Simulation summary

compound; symmetry; system; theory; near-Fermi-level density of states (DOS, window half-width ≈ 0.2 eV) [states/eV per atom]; strain-induced change in total energy [meV/atom]; average in-plane stress (tensile positive) [GPa]
TiMoRu6; P-6m2; -1.6% biaxial strain in the (11-20) plane; DFT-PBEsol; 1.172; 10.95; -7.830